Q: What does ωB97X-D3(BJ) give for the Co(CH₂CHCH₂)(CO)₃ + H₂O₂ → Co(OOH)(CO)₃ + CH₃CHCH₂ TS (protolysis, gas phase) (singlet path)?
A: The breaking Co–C bond length is 2.15 Å, the breaking-bond Co-C MBO is 0.83, the breaking H–O bond length is 1.18 Å, the breaking-bond H-O MBO is 0.47, the d(Co–O) of the forming bond is 1.95 Å and the Mayer bond order of the incipient Co···O bond is 0.53.

Task: estimate the ωB97X-D3(BJ) result for the product complex of the gas-phase reaction CoCp2 + SiF(OSiH3)3 → CoCpF + Si(OSiH3)3(cyclo[CHCHCHCHCH]) (doublet; second reactant: a molecular model of a fluoride; surface modeled: silica).
Answer: Co-C bond length (bond that breaks during the reaction) 2.13 Å, Mayer bond order of the Co–C bond broken in the reaction 1.00, Si-F bond length (bond that breaks during the reaction) 2.61 Å, Mayer bond order of the Si–F bond broken in the reaction 0.07, Co-F internuclear distance for the bond formed in going from reactants to products 1.82 Å and Co–F Mayer BO (bond made in the reaction) 0.57